First-principles data

Crystal; Symmetry; Method; Result
Cs2KInI4; P2/m; PET-OMat-S+D3(BJ) (machine-learned potential); "shear modulus (Hill average) 5.17 GPa; Young's modulus (Hill average) 13.47 GPa; Poisson's ratio (Hill average) 0.304; longitudinal speed of sound in a polycrystal 2.163 km/s; transverse speed of sound in a polycrystal 1.147 km/s; elastic Debye temperature 104.3 K"
AlRhF6; R-3; vdW-DF; "shear modulus (Hill average) 43.37 GPa; Young's modulus (Hill average) 103.6 GPa; highest zone-centre vibration of the computed cell 583.5 cm⁻¹; energy of mixing from RhF3 and AlF3 in the R-3c structure 52.38 meV/atom; Poisson's ratio (Hill average) 0.195; longitudinal speed of sound in a polycrystal 5.161 km/s"
BeCdGe2As4; I-4; PET-OMat-S (machine-learned potential); "shear modulus (Hill average) 33.32 GPa; Young's modulus (Hill average) 84.04 GPa; elastic constant C11 89.34 GPa; elastic constant C12 43.77 GPa; elastic constant C13 43.15 GPa; elastic constant C33 89.03 GPa"
Rb4KH5; R-3m; DFT-LDA; "shear modulus (Hill average) 10.99 GPa; Young's modulus (Hill average) 26.82 GPa; elastic constant C11 28.68 GPa; elastic constant C12 7.67 GPa; elastic constant C13 10.62 GPa"